crystal & case & method & remark & result \\
\hline
reaction Mo((CH3)3CN)2(N(CH3)2)2* + O* → Mo(CH3C(CH2)(CH3)N)((CH3)3CN)(N(CH3)2)2* + OH* on Mo(111) & - & optB88-vdW//rev-vdW-DF2 & this method puts whole depositions too far uphill & reaction energy for separately adsorbed reactants and products 0.33 eV \\
the reaction CH3OH* → CH2OH* + H* on Al/Rh-terminated RhAl(110) & - & optB88-vdW//rev-vdW-DF2 & not checked against measurements & reaction energy for separately adsorbed reactants and products 0.12 eV \\
organosilicate glass (SiCOH) with CH3/Si = 1/3 (Si30C10O55H30 model) & reaction Si-CH3 + NH3 → Si-NH2 + CH4 of one molecule with one Si-CH3 bond, site selected as typical, Si–C distance 1.83 Å, first shell of 3 O and 1 C for the attacked Si, 3 H and 1 Si for the leaving C, Si–C–neighbor angles 110°, 111°, 111° & rev-vdW-DF2 on r2SCAN+rVV10 geometries & the same calculation in r2SCAN+rVV10 missed its lab check on reaction energies; the glass is a bond-switching model & overall reaction energy from the separated molecule and glass to the reacted glass and gaseous by-product (negative if exothermic) -0.59 eV \\
the reaction SiH2Cl* → SiHCl* + H* on Ni(111) & - & rev-vdW-DF2 & not checked against measurements & reaction energy for separately adsorbed reactants and products -0.12 eV \\
otherwise H-covered Si(001)-2×1 with rebonded SB steps & reaction SiH2(g) → SiH2* (addition to dangling bonds; the Si atom bridges the two sites) at the two atoms of the upper terrace's last dimer (bare Si and bare Si), 4.73 nm² cell & HSE06-D3(BJ)//r2SCAN+rVV10 & not checked against measurements; a structure isn't fully relaxed & energy of reaction, from isolated reactants to product -3.78 eV \\
dissociation of CH3Cl* into CH3* and Cl* on the Si-terminated TiSi(210) surface (lattice parameters b < c < a) & - & r2SCAN+rVV10//rev-vdW-DF2 & not checked against measurements & reaction energy for separately adsorbed reactants and products -1.23 eV \\
amorphous HfO2 with 6.7 OH/nm² & reaction RuCpEt(CO)2 → Ru(C5H5)(CO)2* + Et* (RuCpEt(CO)2 = dicarbonyl(cyclopentadienyl)(ethyl)ruthenium), supercell area of 1.19 nm² & optB88-vdW//r2SCAN+rVV10 & not checked against measurements; one patch of a glass that a learned potential made & E(adsorbed products) − E(separated reactants) 0.28 eV \\
reaction RuO(dmbd)* → RuO* + dmbd* on Ru(0001) & dmbd: 2,3-dimethylbutadiene & RPBE//rev-vdW-DF2 & this method puts whole depositions too far uphill & reaction energy for separately adsorbed reactants and products 0.05 eV \\